First-principles data

Within r2SCAN meta-GGA, Mn solute in W in Pm-3n (remark: this method missed its lab check) is found to have an equilibrium activation energy of diffusion as an interstitial, from its most stable site of 5.89 eV.